Computed values

bare Mo(110) slab, surface Mo atom (bonded to 10 Mo, and to O of the adsorbate; 0.1 Å above the adsorbate-free surface's top heavy atom) beside intact adsorbed H2O, surface concentration Γ = 0.89 nm⁻² | r2SCAN ΔSCF on r2SCAN+rVV10 geometries (remark: at best metastable, as a reacted form is lower) | BE(Mo 3d5/2) relative to the Fermi edge with single-line experimental calibration 227.89 eV | Mo 3d5/2 BE shift from the substrate signal -0.01 eV | Mo 3d5/2 initial-state shift vs. the substrate line 0.14 eV | screening component of the substrate-referenced molybdenum 3d5/2 binding-energy shift -0.15 eV